Calculated properties

* LuSc5Ru4Al2 in I4/mmm: PET-OMAD-S (machine-learned potential) Voigt–Reuss–Hill shear modulus 59.98 GPa, VRH-averaged elastic modulus E 153.0 GPa, maximum zone-centre vibrational frequency of the computational cell 311.8 1/cm, energy of mixing ΔE_mix (reference states: Sc3Ru2Al and Lu3Ru2Al, both in space group P4/mmm) 6.681 meV atom⁻¹, ν_VRH 0.275, polycrystalline longitudinal sound velocity 5.300 km s⁻¹
* monoclinic ordered ZnSi0.25Ge0.75As2 in C2: SevenNet-l3i5 (machine-learned potential) Voigt–Reuss–Hill shear modulus 19.59 GPa, VRH-averaged elastic modulus E 52.86 GPa, maximum zone-centre vibrational frequency of the computational cell 308.5 1/cm, energy of mixing ΔE_mix (reference states: ZnGeAs2 and ZnSiAs2, both in space group Ama2) -0.058 meV atom⁻¹, ν_VRH 0.349, polycrystalline longitudinal sound velocity 4.150 km s⁻¹